According to DFT (PBEsol), the band of the antisymmetric Ru-B stretch of B bonded to three Ru (the lower in wavenumber of 2 such; one mode per cell) at the reacting site after the step BH3 → BH2* + H* on bare Ru(0001) (1.0 nm² cell) (remark: such values missed their lab check in r2SCAN+rVV10; the product may have lower forms) has a harmonic wavenumber of 408 cm-1.
According to HSE06 on r²SCAN geometries, an O atom (bonded to 2 In and 2 Zn; to 2 In and 1 Zn without the defect; 3.69 Å from the defect) at interstitial H (charge -1; as a hydroxyl; nearest metals Zn at 2.4 Å, Zn at 2.5 Å, In at 2.7 Å, In at 3.0 Å and Zn at 3.1 Å) in amorphous indium gallium zinc oxide with an atomic ratio of In:Ga:Zn = 5:1:3 (remark: such values missed their lab check; a learned potential made the glass; it may ionize in a larger cell; metals trap two of the electrons, and in HSE06 such forms are almost never as stable as charge +1) has a quadrupole coupling C_Q of ¹⁷O of 1.93 MHz.
According to B2GP-PLYP-D3(BJ)//ωB97X-D3(BJ), the gas-phase ion-pair formation e⁻ + HfF(NMe2)3 → HfF(NMe2)2⁻ + NMe2⁺ (rearranged) + e⁻ (remark: not checked against measurements) has a thermochemical threshold energy at 0 K of 9.50 eV.
At the PBEsol on rescaled r²SCAN geometries level, a freestanding 1.19 nm thick membrane with (101) surface orientation, made of MoSi2 (I4/mmm) (12 atomic layers, both faces Si-terminated and cut 0.99 Å above the next Mo layer, with 7.4 O atoms/nm² adsorbed in an ordered layer on the top face) (remark: not checked against measurements) shows an adsorption energy per O atom (against ½ O2, negative if bound, without zero-point energy) of -3.25 eV.
At the optB88-vdW//rev-vdW-DF2 level, the reaction ScCp3* → ScCp2* + (Cp)* on Al/Sc-terminated Al3Sc(111) precovered with 6.9 H per nm² (2.03 nm² cell) (remark: the same calculation in rev-vdW-DF2 missed its lab check on clean surfaces' barriers; the surface itself rearranges; the search may have missed a lower arrangement of the layer; only an estimate, as no saddle converged) shows an activation barrier from the adsorbed reactant of 0.19 eV.
At the HISS level, interstitial molecular N2 in amorphous In-Ga-Zn-O with In:Ga:Zn of 2:1:1 (at a site beside a void where it rests at charge 0 as an N2 molecule, with N bonded to In at 2.51 Å, and N bonded to Zn at 2.38 Å, In at 2.62 Å, Fermi level at the conduction band minimum, against N2 gas) (remark: a learned potential made the glass; not checked against measurements; without dispersion; one site in one model) shows a formation energy (charge 0) of 1.57 eV.
According to DD-PBE0 on HSE06 geometries, an Ag substitutional on Hf in monoclinic HfO2 (charge -2, spin 1/2, about C1 symmetry) has a net spin on all the Ag atoms of 0.53 electrons, a net spin on all the Hf atoms of 0.01 electrons and a net spin on all the O atoms of 0.46 electrons.
At the HISS level, a Zn vacancy in zinc blende SeZn (F-43m) (net spin 1 μB at charge -1 and 0 μB at charge -2) (remark: from an extrapolated curve; such barriers missed their lab check, and real ones can be far lower) shows a Marcus capture barrier (electron capture at charge -1) of 1.51 eV, a classical capture barrier from the configuration-coordinate curves (hole capture at charge -2) of 0.23 eV and a Marcus capture barrier (hole capture at charge -2) of 0.12 eV.
At the HISS + transition-state theory with a kT/h prefactor level, O-vacancy defect near the interface between Al2SiO5 and GaN(0001) (0.8 Å into the amorphous Al2SiO5 from interface 1, the Ga face, (0001), of GaN against Al2SiO5, total charge 0, reaction: the O vacancy + H2 → 2 H on its cations) (remark: one path at one site in one model; not checked against measurements) shows a log10 of the zero-point-corrected reverse rate per second (at 125 °C) of -2.8 and a log10 of the zero-point-corrected reverse rate per second (at 400 °C) of 3.8.
According to r²SCAN ΔSCF on r²SCAN+rVV10 geometries, a surface C atom (bonded to H and 3 Si; level with the adsorbate-free surface's top heavy atom) beside reacted H2O (split into OH (on Si) and H (on C)) on bare 4H-SiC(11-20) (coverage 0.93 per nm²) (remark: other products may be lower) has a core-level C 1s binding energy (from the vacuum level of the adsorbate-free surface, calibrated to one measured line) of 288.77 eV, a core-level C 1s binding-energy shift (relative to the substrate's own line) of 0.96 eV, an initial-state part of the C 1s shift (relative to the substrate's own line) of 0.70 eV and a final-state (screening) part of the C 1s shift (relative to the substrate's own line) of 0.26 eV.
According to DFT (PBEsol), a monolayer of AlInS3 adopting the α-In2Se3 structure, layer sequence S–In–S–Al–S from top to bottom (the polar form is the one with its fourfold metal below, in a form with sixfold metals and the middle anion off-centre, on its own relaxed lattice) (remark: not checked against measurements) has an energy relative to the polar form of 21.64 meV per 5-atom cell.
According to r2SCAN meta-GGA, an Y substitutional on Ge in alpha-quartz GeO2 (P3121) (charge -1, atom: Ge with 4 O at 1.70 to 1.78 Å, 3.4 Å from the defect) has a Bader charge of Ge (ground state) of 2.48 e and a change in the Bader charge of Ge (from the perfect crystal) of -0.04 e.
According to DFT-LDA, an SnS-type monolayer of Si2SeTe (Si and Se above, Si and Te below) (in a form that is relaxed from a start with the two planes slid opposite ways, and the metals close together between the chalcogens, on the polar form's lattice) (remark: not checked against measurements; rough, as the gap is nearly or fully closed; the gap closes away from the polar form, so it's sensitive to the k-mesh; the gap closes, so it's sensitive to the k-mesh) has an energy relative to the polar form of -603.08 meV per 4-atom cell.
According to rev-vdW-DF2, the sublimation 1/2 La2(C5H4Me)4(OiPr)2(s) → LaC15H21O(g) (molecular crystal, space group P21/c, 2 formula units per primitive cell, hypothetical packing copied from the Y analogue) (remark: this method missed its lab check on differences between like compounds; this functional's sublimation energies depend on the pseudopotentials) has a static sublimation energy (no vibrations) of 194.7 kJ/mol and a sublimation enthalpy at 298 K (estimated as the static energy minus 2RT) of 189.8 kJ/mol.
At the DFT (PBEsol) level, F diffusion along the Σ5 (210)[001] symmetric tilt grain boundary in fcc Rh (remark: the same calculation in r2SCAN missed its lab check) shows an energy of the substitutional F above the most stable state of F there of 0.02 eV and an energy of the interstitial F above the most stable state of F there of 0.00 eV.
According to transition-state theory with Eckart tunneling on ωB97M-V//ωB97X-D3(BJ), the gas-phase abstraction Al(CH3CH(CH3)O)(CH3)2 + F → Al(CH3CH(CH3)O)(CH2)(CH3) + HF (remark: in ωB97M-V at 300 °C it's limited by collisions, so only an upper bound; overstated, as the saddle lies below the reactants; the pair may be trapped as a complex) has a log10 of the rate constant in cm³ molecule⁻¹ s⁻¹ (100 °C, high-pressure limit) of -9.3, a log10 of the rate constant in cm³ molecule⁻¹ s⁻¹ (200 °C, high-pressure limit) of -9.2, a log10 of the rate constant in cm³ molecule⁻¹ s⁻¹ (300 °C, high-pressure limit) of -9.2 and a log10 of the rate constant in cm³ molecule⁻¹ s⁻¹ (400 °C, high-pressure limit) of -9.1.